Calculated properties

RPBE//rev-vdW-DF2 run on reaction Ni(EtCp)2* → Ni(EtCp)* + (EtCp)* on Al/Ni-terminated NiAl(110) precovered with 2.4 (EtCp) per nm², supercell area of 1.64 nm² (remark: the layer rearranges into a higher form than its reference, and a lower one may exist; the search may have missed a lower arrangement of the layer; DFT didn't follow the whole path; the saddle is mainly another motion than the bond's breaking; the clean surface's value is doubtful) finished: energy of the transition state less that on the clean surface, both relative to the gas = 3.30 eV
optB88-vdW//rev-vdW-DF2 run on elementary step AlH(CH3)2* → Al(CH3)2* + H* on Al3Sc(111) (Al/Sc termination, CH3 precoverage 8.6 nm⁻²), supercell area of 1.16 nm² (remark: the same calculation in rev-vdW-DF2 missed its lab check on clean surfaces' barriers; it binds differently on the clean surface) finished: energy of the transition state less that on the clean surface, both relative to the gas = 1.96 eV
rev-vdW-DF2 run on reaction Ti(N(CH3)2)2Cl2* → Ti(N(CH3)2)2Cl* + Cl* on Al-terminated Al3Ti(110) precovered with 8.6 Cl per nm², supercell area of 1.4 nm² (remark: this method missed its lab check on clean surfaces' barriers; the surface itself rearranges; the layer rearranges into a higher form than its reference, and a lower one may exist; may include a further rebuilding of the surface; the layer is metastable; only an estimate, as no saddle converged; it binds differently on the clean surface) finished: energy of the transition state less that on the clean surface, both relative to the gas = 2.69 eV
optB88-vdW//rev-vdW-DF2 run on the reaction SiH3N(CH3)2* → SiH2N(CH3)2* + H* on Si-terminated tetragonal MoSi2(112) precovered with 8.1 Cl per nm², 1.24 nm² cell (remark: the same calculation in rev-vdW-DF2 missed its lab check on clean surfaces' barriers; the layer has a lower arrangement that the search missed; the saddle has no imaginary mode on a rigid slab; the surface itself rearranges; may include a further rebuilding of the surface; it binds differently on the clean surface) finished: energy of the transition state less that on the clean surface, both relative to the gas = 1.62 eV
rev-vdW-DF2 run on the reaction AlCl3* → AlCl2* + Cl* on Al/Ir-terminated IrAl(110) precovered with 2.9 PF3 per nm², 1.02 nm² cell (remark: this method missed its lab check on clean surfaces' barriers; the clean surface's value is doubtful) finished: energy of the transition state less that on the clean surface, both relative to the gas = 0.09 eV
rev-vdW-DF2 run on formation of N(CH3)2* and SiH3* from SiH3N(CH3)2* on the Co/Si-terminated (100) facet of CoSi already carrying 13.7 Si adatoms per nm², supercell area of 1.17 nm² (remark: this method missed its lab check on clean surfaces' barriers; it binds differently on the clean surface) finished: energy of the transition state less that on the clean surface, both relative to the gas = 0.50 eV
rev-vdW-DF2 run on reaction PtCl2(CO)2* → PtCl2(CO)* + CO* on Si-terminated PtSi(011) (axes b < a < c) precovered with 2.5 H per nm², supercell area of 1.58 nm² (remark: this method missed its lab check on clean surfaces' barriers; a lower path, on which other bonds change too, may exist; the clean surface's value is doubtful) finished: energy of the transition state less that on the clean surface, both relative to the gas = 0.09 eV
optB88-vdW//rev-vdW-DF2 run on CO loss from adsorbed Rh(hfac)(CO)2, Rh(hfac)(CO)2* → Rh(hfac)(CO)* + CO*, on Rh(211) at an B precoverage of 11.2 nm⁻², 1.78 nm² cell, hfac: hexafluoroacetylacetonate (remark: the same calculation in rev-vdW-DF2 missed its lab check on clean surfaces' barriers; it binds differently on the clean surface) finished: energy of the transition state less that on the clean surface, both relative to the gas = 0.60 eV